First-principles data

Task: estimate the PBEsol ΔSCF on r²SCAN+rVV10 geometries result for a Zr atom (in C9H17N2Zr; bonded to 2 N and 5 C, and to 2 O of the surface) of the adsorbed product of the step O-H* + ZrCp(NMe2)3 → O-Zr(C5H5)(NMe2)2* + HNMe2 on hydroxylated monoclinic HfO2(-111) surface (2.3 terminal OH/nm², 2.3 bridging OH/nm²) (adsorbate coverage of 0.76 per nm²) (remark: its lab check passed, but had no case like this; its calibration, in a metal, may not carry over; the product may have lower forms; less sure for a transition metal in a compound).
Answer: Zr 3d5/2 binding energy (referenced to the vacuum level of the adsorbate-free surface, calibrated to one measured line) 185.81 eV

Q: What does r²SCAN ΔSCF on r²SCAN+rVV10 geometries give for a surface Zr atom (bonded to 6 O, and to N of the adsorbate; 0.9 Å below the adsorbate-free surface's top heavy atom; one of 2 alike) beside intact adsorbed Sn(NMe2)4 on bare m-ZrO2(-111) surface (adsorbate coverage of 0.75 per nm²) (remark: its lab check passed, but had no case like this; its calibration, in a metal, may not carry over; less sure, as electrons probably drifted into a level that the hole pulls down; less sure for a transition metal in a compound)?
A: The Zr 3d5/2 binding energy (referenced to the vacuum level of the adsorbate-free surface, calibrated to one measured line) is 186.45 eV.